DFT results

Formula & Case & Functional & Remark & Atomic spin population (Voronoi partitioning) [electrons] & Integrated s spin density inside the atomic PAW sphere [electrons] & Integrated d spin density inside the atomic PAW sphere [electrons] \\
\hline
diamond cubic silicon & Sc on a lattice site, charge 0, spin 1/2, about Cs symmetry, nucleus: Si with 4 Si at 2.32 to 2.36 Å, 2.32 Å from the atom with the most spin, mean of 2 alike & HSE06 & sensitive to the k-mesh & 0.015 & -0.001 & 0.004 \\